First-principles data

Formula & Space group & Theory & Remark & Result \\
\hline
hexagonal Zr$_{8}$Re & P$\bar{6}$m2 & DFT (r2SCAN) & the magnetic order is undecided & net magnetic moment μ 0.08 μB per atom \\
C40 tantalum disilicide (21$\bar{3}$0) surface & P6$_{2}$22 & r2SCAN+rVV10 & - & surface energy per unit area 2.63 J m-2 \\